Computed values

Crystal	Symmetry	Case	Theory	Result
CuAu-ordered GaAlAs<sub>2</sub>	-	silicon at an interstitial site (Si<sub>i</sub>), ordered alloy	HSE06 hybrid DFT	distance between Si and its nearest neighbor Ga in the +2 charge state 2.65 angstrom; distance between Si and its nearest neighbor As in the 0 charge state 2.38 angstrom
zinc-blende GaSb	F-43m	interstitial Si	HSE06 hybrid DFT	distance between Si and its nearest neighbor Ga in the +1 charge state 2.64 angstrom; distance between Si and its nearest neighbor Ga in the 0 charge state 2.52 angstrom